Simulation summary

CSi in No. 186, γ-line for a rigid shift of 1/3[2-1-10] on the (0001) plane, polytype 4H, slip on the shuffle plane, hole density nh = 2×10²⁰ /cm³ by PBEsol on r2SCAN geometries (remark: not checked against measurements) => unstable SFE with both in-plane and out-of-plane relaxation 3593 mJ/m²
gallium phosphide (GaP) in No. 216, γ-line for a rigid shift of 1/2[1-10] on the (110) plane by r2SCAN (remark: not checked against measurements) => unstable SFE with both in-plane and out-of-plane relaxation 1706 mJ/m², normalised shear displacement at the peak of the γ-line, relaxed laterally and along the normal 0.5
Zr in No. 194, γ-line for a rigid shift of 1/3[-1-123] on the (11-22) plane by RPBE on r2SCAN geometries (remark: not checked against measurements) => unstable SFE with both in-plane and out-of-plane relaxation 705 mJ/m²
gallium antimonide (GaSb) in No. 216, γ-line for a rigid shift of 1/6[11-2] on the (111) plane, twinning GSFE path, glide set, starting from a crystal with an intrinsic stacking fault on the adjacent plane by PBEsol on r2SCAN geometries (remark: not checked against measurements) => γ_usf above the defect-free crystal, relaxed only along the plane normal 1075 mJ/m², generalized stacking fault energy (GSFE) at the end of the slip path, referenced to the perfect crystal, relaxed only normal to the fault plane 44.4 mJ/m²